DFT results

compound  case  theory  remark  indium-115 quadrupolar coupling C_Q [MHz]  EFG asymmetry parameter η
low-density amorphous InGaZnO4 (4.75 g/cm³)  In atom (with a share of the trapped electrons; neighbours O at 2.15, 2.18 and 2.19 Å; nearest metal Ga at 2.77 Å; 1.6 Å from the defect) at an O vacancy (charge 0; the missing O was bonded to 1 In and 1 Ga; nearest metals In at 1.6 Å, Ga at 1.6 Å, In at 3.2 Å, Zn at 3.6 Å and Ga at 3.8 Å)  r²SCAN  such values missed their lab check, which had only other elements; a learned potential made the glass  -313  0.67